Calculations on a (112̄0) thin film of KScSe₂ (about 14 Å thick (on the ordered crystal's own axes), with Ag for the outermost K) with LDA yield an EA of 4.4 eV.
Calculations on Ti2Pt2S6TeSe in P1 with r2SCAN+D3(BJ) yield a bulk modulus K of 41 GPa.
Calculations on the point defect Mo_Si (site 2 of 3) in TaSi₃C₄ in P3m1 (1 in 12) with PBEsol yield a cell length a of 3.153 Å, a lattice parameter c of 10.63 Å, an average distance from the impurity site to the 4 nearest atoms of 2.015 Å and a relative change in mean atomic volume of 1.184 %.
Calculations on the point defect Bi_As in AgAsS in Pnma (1 in 8) with r2SCAN yield a cell length a of 12.09 Å, a lattice constant b of 3.963 Å, a lattice parameter c of 6.027 Å, a mean nearest-neighbor distance d_NN of the dopant site of 2.510 Å and a relative change in mean atomic volume of 2.691 %.
Calculations on the point defect Br_I (1-fold site) in AgTl₂I₃ in R3̄ (1 in 18) with LDA (remark: doubtful: it includes the strain energy of another functional's geometry) yield a ΔE_sub of -0.3 eV.
With HSE06, we obtain for a neutral S interstitial in Cd2Zn2S3Se in Fmm2 (32-atom cell, from the pure elements) a defect formation enthalpy ΔH_f of 1.6 eV.
Calculations on LaPt₄Zn₂Al(101̄0) in R3̄m (4.9 Å film) with r2SCAN yield a γ_surf of 1.4 J/m².
With r2SCAN, we obtain for the neutral point defect v_N (site 4 of 5) in InGa₅N₅As in Cm (36-atom cell, from the pure elements) a defect formation enthalpy ΔH_f of 1.7 eV.
Calculations on a neutral Co vacancy in RuCo2PtAl4 in R-3m (32-atom cell) with HSE06 yield a density of electronic states g(E) within roughly 0.4 eV on either side of the Fermi level of 0.211 states/eV per atom.
Calculations on Mg2LaPd2 in I4/mmm with HSE06 yield a density of electronic states g(E) within roughly 0.2 eV on either side of the Fermi level of 0.394 states/eV per atom.
Calculations on the point defect Mo_Pd (site 1 of 2) in PtPd₄Se₈ in R3̄m (6.25% Mo) with HSE06 yield a density of electronic states g(E) within roughly 0.4 eV on either side of the Fermi level of 0.235 states/eV per atom.
Calculations on the point defect Si_S in gallium monosulfide (GaS) in R3̄m (1 in 14) with LDA (remark: doubtful: it includes the strain energy of another functional's geometry) yield a ΔE_sub of 3.3 eV.
With r2SCAN, we obtain for Ca₂O₂Cl₃(010) in C2/m (8.0 Å film) a γ_surf of 0.4 J/m².
With PBEsol, we obtain for the point defect Mn_Mo in TaMoFe₄ in F4̄3m (1 in 4) a density of electronic states g(E) within roughly 0.4 eV on either side of the Fermi level of 1.390 states/eV per atom, a spin polarisation near the Fermi level of 1.23 %, a total magnetic moment per cell of 19.8 Bohr magnetons and a largest on-site spin moment of 2.776 Bohr magnetons.
Calculations on Ni substituting for Bi (site 2 of 2) in BiTaO4 in P-1 (12.5% Ni) with PBEsol yield a theoretical highest occupied to lowest unoccupied eigenvalue gap of 0.199 eV.
Calculations on Al substituting for Zn in In2MnZnF6 in Fm-3m (1 in 4) with HSE06 (remark: doubtful: the moment doesn't fit the electron count, so bands are partly filled on this k-mesh) yield a theoretical max. energy gap near E_F of 3.502 eV, a theoretical highest occupied to lowest unoccupied eigenvalue gap of 0.000 eV, a total magnetic moment per cell of 19.75 Bohr magnetons and a largest on-site spin moment of 4.643 Bohr magnetons.